r2SCAN meta-GGA run on β-silicon carbide, B dopant on a Si site neighboring a C antisite on the Si site, 3C polytype, charge +1, Cs symmetry, local vibrational mode: the 3rd highest of 6, mostly of atoms other than the defect's C and B, in a phonon gap (remark: the structure may be metastable in r2SCAN) finished: mode KE fraction on one nearby C = 0.30, E_kin(atom)/E_kin(mode) for C at 1.63 Å from the defect's C (higher ratio of 2 such atoms) = 0.22, mode KE fraction on a C neighbor at 1.63 Å from the defect C (lower value of 2 such neighbors) = 0.13, E_kin(atom)/E_kin(mode) for one C at 1.50 Å from the defect C = 0.03
r2SCAN meta-GGA run on wurtzite aluminum nitride, Sc dopant on an Al site neighboring the N self-interstitial, charge -3, Cs symmetry, local vibrational mode: the highest of 3, mostly of atoms other than the defect's N finished: mode kinetic energy fraction on N at 2.28 Å from the defect's N = 0.75, mode KE fraction on one nearby Al = 0.13, mode kinetic energy fraction on the defect N = 0.10
r2SCAN meta-GGA run on monoclinic zirconia, C dopant on an O site neighboring a Ga dopant on a Zr site, charge +2, at a 3-fold site of O, C1 symmetry, local vibrational mode: the 2nd highest of 2, mainly a stretch of O-C finished: mode kinetic energy fraction on the defect C = 0.63, kinetic energy distribution (KED) fraction for the more strongly contributing of 2 O atoms located 1.34 Å from the defect C = 0.28, proportion of the vibrational mode's kinetic energy carried by an O neighbour 1.34 Å away from the C of the defect (lesser share of 2 such neighbours) = 0.07
r2SCAN meta-GGA run on wurtzite gallium nitride, Na dopant on a Ga site, charge +1, C3v symmetry, local vibrational mode: the 2nd highest of 3, mostly of atoms other than the defect's Na, in a phonon gap (remark: the ground state's spin is unsure) finished: fraction of the mode's kinetic energy on an N atom 2.21 Å from the defect's Na (largest fraction among 3 such atoms) = 0.35, fraction of the mode's kinetic energy on an N atom 2.21 Å from the defect's Na (2nd largest fraction among 3 such atoms) = 0.24, kinetic energy distribution (KED) fraction for the 3rd most contributing of 3 N atoms located 2.21 Å from the defect Na = 0.13, mode kinetic energy fraction on N at 2.24 Å from the defect's Na = 0.07, mode kinetic energy fraction on the defect Na = 0.06
r2SCAN meta-GGA run on zinc-blende indium phosphide, O dopant on a P site neighboring an O dopant on a P site, charge +2, C2v symmetry, local vibrational mode: the 6th highest of 6, shared by the defect's O and O, in a phonon gap (remark: the structure may be metastable in r2SCAN) finished: fraction of the mode's kinetic energy on one In atom 2.22 Å from the defect O (4th largest among 4 such In atoms) = 0.03, angle of the mode eigenvector to a ⟨111⟩ axis at the second of the defect's two oxygen atoms = 3 deg
r2SCAN meta-GGA run on β-Ga2O3 (C2/m), C on O's site next to N on O's site, charge +1, at a 3-fold site of O, C1 symmetry, local vibrational mode: the highest of 2, mainly a stretch of N-C finished: mode kinetic energy fraction on the defect C = 0.55, mode kinetic energy fraction on the defect N = 0.44
r2SCAN meta-GGA run on wurtzite zinc oxide (P63mc), N dopant on an O site neighboring a Na dopant on a Zn site, charge -1, C3v symmetry, local vibrational mode: the 2nd highest of 2, in a phonon gap finished: mode kinetic energy fraction on the defect N = 0.33, mode kinetic energy fraction on the top contributor of 3 nearby O atoms = 0.08, fraction of the mode's kinetic energy on a nearby O atom (2nd largest contribution among 3 such atoms) = 0.07, normalised kinetic energy distribution (KED) weight of the O atom contributing 3rd most to the mode out of 3 nearby = 0.07, mode KE fraction on one Na (2.28 Å from defect N) = 0.06, maximum kinetic energy distribution (KED) fraction among the 3 zinc atoms 1.92 Å from the defect's nitrogen = 0.03
r2SCAN meta-GGA run on alpha-SnO (P4/nmm), N on O's site next to a vacancy of O, charge +1, C1 symmetry, local vibrational mode: the only one finished: mode kinetic energy fraction on the defect N = 0.72, modal KE fraction (nearby O, higher value of 2) = 0.09, fractional contribution of a nearby oxygen atom to the kinetic energy of the mode (lesser of 2 such contributions) = 0.07, inclination to the c axis of the motion of the nitrogen atom in the defect = 62 deg
r2SCAN meta-GGA run on cubic aluminum arsenide, Be dopant on an Al site neighboring the As vacancy, charge +2, C3v symmetry, local vibrational mode: the 2nd highest of 2 found about its light atoms, in a phonon gap finished: mode kinetic energy fraction on the defect Be = 0.80, tilt of the defect Be atom's oscillation direction away from ⟨111⟩ = 0 deg
r2SCAN meta-GGA run on hexagonal La2O3 (P-3m1), Zr on La's site next to interstitial H, charge +2, C1 symmetry, local vibrational mode: the highest of 3 found about its light atoms, mainly a stretch of O-H (remark: the structure may be metastable in r2SCAN; further local modes may be missing) finished: mode kinetic energy fraction on the defect H = 0.94, mode kinetic energy fraction on O at 0.99 Å from the defect's H = 0.06, inclination to the c axis of the motion of the hydrogen atom in the defect = 51 deg
r2SCAN meta-GGA run on diamond-cubic Ge (Fd-3m), Al on Ge's site next to N on Ge's site, at the measured lattice, charge -2, Cs symmetry, local vibrational mode: the 5th highest of 5, mainly a stretch of Ge-Al (remark: the cell may be too small) finished: mode kinetic energy fraction on the defect Al = 0.56, mode KE fraction on one Ge (2.48 Å from defect Al) = 0.31, tilt of the defect Al atom's oscillation direction away from ⟨110⟩ = 17 deg
r2SCAN meta-GGA run on B1 magnesium oxide, B dopant on a Mg site neighboring a B dopant on a Mg site, charge +2, Ci symmetry, local vibrational mode: the 2nd highest of 8, shared by the defect's B and B finished: E_kin(atom)/E_kin(mode) for the other of the two B atoms in the defect = 0.43, fractional contribution of one of the defect's two boron atoms to the kinetic energy of the mode = 0.31, kinetic energy distribution (KED) fraction for the more strongly contributing of 2 O atoms located 1.38 Å from the defect B = 0.11, proportion of the vibrational mode's kinetic energy carried by an O neighbour 1.38 Å away from the B of the defect (lesser share of 2 such neighbours) = 0.08, angle of the mode eigenvector to a ⟨111⟩ axis at the second of the defect's two boron atoms = 22 deg
r2SCAN meta-GGA run on HfO2 (Pca21), N on O's site next to Sc on Hf's site, charge +3, at a 3-fold site of O, C1 symmetry, local vibrational mode: the highest of 2 finished: mode kinetic energy fraction on the defect N = 0.61, mode kinetic energy fraction on O at 1.36 Å from the defect's N = 0.22, mode kinetic energy fraction on O at 1.37 Å from the defect's N = 0.16
r2SCAN meta-GGA run on zircon-type ZrSiO4, Y dopant on a Zr site neighboring interstitial H, charge 0, C1 symmetry, local vibrational mode: the 4th highest of 4, a bend or wag of H across its bond to O, in a phonon gap (remark: the structure may be metastable in r2SCAN) finished: mode kinetic energy fraction on the defect H = 0.54, mode kinetic energy fraction on O at 0.99 Å from the defect's H = 0.22, mode KE fraction on one nearby Si = 0.11, inclination to the c axis of the motion of the hydrogen atom in the defect = 24 deg
r2SCAN meta-GGA run on wurtzite beryllium oxide, B dopant on a Be site neighboring interstitial H, charge -4, C1 symmetry, local vibrational mode: the 2nd highest of 2, a bend or wag of H across its bond to B (remark: the structure may be metastable in r2SCAN) finished: mode kinetic energy fraction on the defect H = 0.85, mode kinetic energy fraction on the defect B = 0.06, mode kinetic energy fraction on O at 1.52 Å from the defect's B = 0.06, inclination to the c axis of the motion of the hydrogen atom in the defect = 70 deg
r2SCAN meta-GGA run on cubic gallium antimonide, Ga antisite on the Sb site neighboring interstitial H, charge -1, Cs but nearly C3v symmetry, local vibrational mode: the highest of 5, an asymmetric Ga-H-Ga stretch finished: mode kinetic energy fraction on the defect H = 0.99, tilt of the defect H atom's oscillation direction away from ⟨111⟩ = 0 deg
r2SCAN meta-GGA run on zinc-blende GaAs (F-43m), Mg on Ga's site next to O on As's site, charge 0, Cs symmetry, local vibrational mode: the highest of 4, shared by the defect's Mg and O finished: mode kinetic energy fraction on the defect O = 0.78, mode kinetic energy fraction on the defect Mg = 0.20, tilt of the defect O atom's oscillation direction away from ⟨111⟩ = 21 deg
r2SCAN meta-GGA run on zinc-blende Si0.5Ge0.5, B dopant on a Ge site neighboring the Si vacancy, an ordered alloy, charge +1, C3v symmetry, local vibrational mode: the highest of 4, 2-fold degenerate finished: mode kinetic energy fraction on the defect B = 0.79, maximum kinetic energy distribution (KED) fraction among the 3 silicon atoms 2.04 Å from the defect's boron = 0.07, fraction of the mode's kinetic energy on a Si atom 2.04 Å from the defect's B atom (2nd largest fraction among 3 such atoms) = 0.07, mode KE fraction on one Si at 2.04 Å from defect B (3rd highest of 3 values) = 0.07
r2SCAN meta-GGA run on ZnTe (F-43m), Cl on Te's site next to P on Te's site, charge 0, Cs symmetry, local vibrational mode: the 6th highest of 9, mostly of atoms other than the defect's P and Cl, in a phonon gap finished: mode kinetic energy fraction on the defect Cl = 0.02, mode KE fraction on one Zn (2.62 Å from defect Cl) = 0.02, mode KE fraction on one Zn (2.56 Å from defect Cl) = 0.02, mode KE fraction on one Zn (2.61 Å from defect Cl) = 0.02
r2SCAN meta-GGA run on C (Fd-3m), Ge on C's site next to interstitial C, charge -1, Cs symmetry, local vibrational mode: the highest of 5 found about its light atoms, mainly a stretch of C-C (remark: the defect has a further local mode, which wasn't calculated) finished: mode kinetic energy fraction on the defect C = 0.52, E_kin(atom)/E_kin(mode) for one C at 1.32 Å from the defect C = 0.42, E_kin(atom)/E_kin(mode) for one C at 1.38 Å from the defect C = 0.05, tilt of the defect C atom's oscillation direction away from ⟨100⟩ = 26 deg
r2SCAN meta-GGA run on 2H-MoS2 (P63/mmc), N on S's site next to W on Mo's site, 2H polytype, at the measured lattice, charge -1, Cs symmetry, local vibrational mode: the 3rd highest of 4 finished: mode kinetic energy fraction on the defect N = 0.93, fraction of the mode's kinetic energy on a Mo atom 2.03 Å from the defect's N atom (larger fraction of 2 such atoms) = 0.02, fraction of the mode's kinetic energy on a Mo atom 2.03 Å from the defect's N atom (smaller fraction of 2 such atoms) = 0.02, inclination to the c axis of the motion of the nitrogen atom in the defect = 87 deg
r2SCAN meta-GGA run on 2H-tungsten diselenide, N dopant on a Se site neighboring an O dopant on a Se site, 2H polytype, at the measured lattice, charge -1, C3v symmetry, local vibrational mode: the 5th highest of 5, mostly of atoms other than the defect's N and O, degenerate, in a phonon gap finished: maximum kinetic energy distribution (KED) fraction among the 3 tungsten atoms 2.02 Å from the defect's nitrogen = 0.12, fraction of the mode's kinetic energy on a W atom 2.02 Å from the defect's N atom (2nd largest fraction among 3 such atoms) = 0.12, mode KE fraction on one W at 2.02 Å from defect N (3rd highest of 3 values) = 0.12, mode KE fraction on one nearby Se = 0.06
r2SCAN meta-GGA run on ordered Hf0.5Zr0.5O2 (Pc), Si dopant on a Hf site neighboring a Sr dopant on a Hf site, polar orthorhombic phase, Hf and Zr in alternate (001) planes, charge -2, C1 symmetry, local vibrational mode: the 2nd highest of 3 finished: mode kinetic energy fraction on the defect Si = 0.29, kinetic energy distribution (KED) fraction for the more strongly contributing of 2 O atoms located 1.66 Å from the defect Si = 0.29, proportion of the vibrational mode's kinetic energy carried by an O neighbour 1.66 Å away from the Si of the defect (lesser share of 2 such neighbours) = 0.17, mode kinetic energy fraction on O at 1.67 Å from the defect's Si = 0.09